Simulation summary

Crystal & System & Functional & Remark & Result \\
\hline
fourth transition state in the aqueous cleavage of the Si-O bond of Si(OH)F2-OSiH3 (a cluster model of SiO2) by HO2⁻ (keeping its O-O bond) & 3 further explicit waters, etchant at 1 mol/L, associative path; at this point: Si-O breaks & ωB97M-V/SMD//B3LYP-D4 & - & Si-O Wiberg bond order (bond to the leaving group) 0.21; intrinsic atomic orbital charge on the central Si 1.91 e; intrinsic atomic orbital charge on the leaving O -0.86 e \\
the second transition state in the aqueous cleavage of the Si-O bond of Si(OH)2-O in the ring Si(OH)2O(SiH2O)3 (a cluster model of SiO2) by water (helped by H3PO4) & 3 further explicit waters, etchant at 1 mol/L, associative path; at this point: H transfer & ωB97M-V/SMD//B3LYP-D4 & - & Si-O Wiberg bond order (bond to the leaving group) 0.41; intrinsic atomic orbital charge on the central Si 1.86 e; intrinsic atomic orbital charge on the leaving O -0.90 e \\
first transition state in the aqueous cleavage of the Si-O bond of Si(NH2)2(OH)-OSiH3 (a cluster model of silicon oxynitride) by HF with H3O⁺ & 3 further explicit waters, etchant at 1 mol/L, its parts already together, associative path; at this point: Si-F forms and 2 H transfers & ωB97M-V/SMD//B3LYP-D4 & - & Si-O Wiberg bond order (bond to the leaving group) 0.74; intrinsic atomic orbital charge on the central Si 1.86 e; intrinsic atomic orbital charge on the leaving O -1.01 e; Si-F Wiberg bond order (forming bond) 0.18 \\
first transition state in the aqueous cleavage of the Si-O bond of Si(OSiH3)2F-OSiH3 (a cluster model of SiO2) by water (helped by H2PO4⁻) & 3 further explicit waters, etchant at 1 mol/L, associative path; at this point: Si-O forms & ωB97M-V/SMD//B3LYP-D4 & - & Si-O Wiberg bond order (bond to the leaving group) 0.69; intrinsic atomic orbital charge on the central Si 1.95 e; intrinsic atomic orbital charge on the leaving O -1.00 e; Si-O Wiberg bond order (forming bond) 0.20 \\
first intermediate in the aqueous cleavage of the Si-O bond of Si(OH)3-OGe(OH)3 (a cluster model of SiGe's oxide) by HF & 3 further explicit waters, etchant at 1 mol/L, associative path; at this point: adduct & ωB97M-V/SMD//B3LYP-D4 & - & Si-O Wiberg bond order (bond to the leaving group) 0.52; intrinsic atomic orbital charge on the central Si 1.92 e; intrinsic atomic orbital charge on the leaving O -0.97 e; Si-F Wiberg bond order (new bond) 0.49 \\
first transition state in the aqueous cleavage of the Si-O bond of Si(OH)3-OTi(OH)3 (a cluster model of a silicate of Ti) by HF with H3O⁺ & 3 further explicit waters, etchant at 1 mol/L, its parts already together, associative path; at this point: Si-F forms & ωB97M-V/SMD//B3LYP-D4 & - & Si-O Wiberg bond order (bond to the leaving group) 0.70; intrinsic atomic orbital charge on the central Si 1.92 e; intrinsic atomic orbital charge on the leaving O -0.84 e; Si-F Wiberg bond order (forming bond) 0.20 \\
first intermediate along the pathway for aqueous Si–O cleavage by H₂SO₄ in SiO₂ modeled as the Si(OH)F₂-OSiH₃ cluster & 3 further explicit waters, etchant at 1 mol/L, its parts already together, associative path; at this point: adduct & ωB97M-V/SMD//B3LYP-D4 & - & Si-O Wiberg bond order (bond to the leaving group) 0.71; intrinsic atomic orbital charge on the central Si 1.99 e; intrinsic atomic orbital charge on the leaving O -1.02 e \\
TS2 for cleavage of the Si–O bond of the SiO₂ model cluster Si(OH)₃-OSiH₃ by HF in water & 1 further explicit water, etchant at 1 mol/L, associative path; at this point: 2 H transfers & ωB97M-V/SMD//B3LYP-D4 & - & Si-O Wiberg bond order (bond to the leaving group) 0.52; intrinsic atomic orbital charge on the central Si 1.92 e; intrinsic atomic orbital charge on the leaving O -1.02 e \\
the second transition state in the aqueous cleavage of the Si-O bond of Si(OSiH3)2(OH)-OH (a cluster model of SiO2) by F⁻ & 3 further explicit waters, etchant at 1 mol/L, associative path; at this point: Si-O breaks and 2 H transfers & ωB97M-V/SMD//B3LYP-D4 & - & Si-O Wiberg bond order (bond to the leaving group) 0.22; intrinsic atomic orbital charge on the central Si 1.93 e; intrinsic atomic orbital charge on the leaving O -0.76 e \\
first intermediate in the aqueous cleavage of the Si-O bond of SiF3-OAs(OH)2 (a cluster model of arsenic-doped oxide) by H3PO4 & 3 further explicit waters, etchant at 1 mol/L, associative path; at this point: adduct & ωB97M-V/SMD//B3LYP-D4 & - & Si-O Wiberg bond order (bond to the leaving group) 0.71; intrinsic atomic orbital charge on the central Si 2.00 e; intrinsic atomic orbital charge on the leaving O -0.96 e \\
the third intermediate in the aqueous cleavage of the Si-O bond of Si(OSiH3)(OH)2-OSiH3 (a cluster model of SiO2) by water (helped by NH4⁺) & 3 further explicit waters, etchant at 1 mol/L, associative path; at this point: adduct & ωB97M-V/SMD//B3LYP-D4 & - & Si-O Wiberg bond order (bond to the leaving group) 0.32; intrinsic atomic orbital charge on the central Si 1.87 e; intrinsic atomic orbital charge on the leaving O -0.84 e \\
first transition state in the aqueous cleavage of the Si-O bond of SiF3-OB(OH)3⁻ (a cluster model of borosilicate glass) by HF2⁻ & 3 further explicit waters, etchant at 1 mol/L, associative path; at this point: Si-F forms & ωB97M-V/SMD//B3LYP-D4 & continuum solvation is poor at so high a charge & Si-O Wiberg bond order (bond to the leaving group) 0.85; intrinsic atomic orbital charge on the central Si 2.09 e; intrinsic atomic orbital charge on the leaving O -0.91 e; Si-F Wiberg bond order (forming bond) 0.10 \\
INT2 for Si–O cleavage by HCl in the SiO₂ cluster model SiF₃-OSiH₃ in aqueous solution & 3 further explicit waters, etchant at 1 mol/L, its parts already together, associative path; at this point: adduct & ωB97M-V/SMD//B3LYP-D4 & - & Si-O Wiberg bond order (bond to the leaving group) 0.63; intrinsic atomic orbital charge on the central Si 2.02 e; intrinsic atomic orbital charge on the leaving O -0.98 e \\
third transition state in the aqueous cleavage of the Si-O bond of Si(OH)3-OAl(OH)2(H2O) (a cluster model of a silicate of Al) by HF2⁻ & 3 further explicit waters, etchant at 1 mol/L, associative path; at this point: Si-O breaks & ωB97M-V/SMD//B3LYP-D4 & - & Si-O Wiberg bond order (bond to the leaving group) 0.22; intrinsic atomic orbital charge on the central Si 1.94 e; intrinsic atomic orbital charge on the leaving O -0.92 e \\
second intermediate in the aqueous cleavage of the Si-O bond of SiF3-OGe(OH)3 (a cluster model of SiGe's oxide) by HF with H3O⁺ & 3 further explicit waters, etchant at 1 mol/L, its parts already together, associative path; at this point: adduct & ωB97M-V/SMD//B3LYP-D4 & - & Si-O Wiberg bond order (bond to the leaving group) 0.50; intrinsic atomic orbital charge on the central Si 1.99 e; intrinsic atomic orbital charge on the leaving O -0.91 e \\
first transition state in the aqueous cleavage of the Si-O bond of Si(OSiH3)2(NH2)-OSiH3 (a cluster model of silicon oxynitride) by water (helped by H3PO4) & 3 further explicit waters, etchant at 1 mol/L, associative path; at this point: Si-O forms & ωB97M-V/SMD//B3LYP-D4 & - & Si-O Wiberg bond order (bond to the leaving group) 0.75; intrinsic atomic orbital charge on the central Si 1.89 e; intrinsic atomic orbital charge on the leaving O -1.00 e; Si-O Wiberg bond order (forming bond) 0.22 \\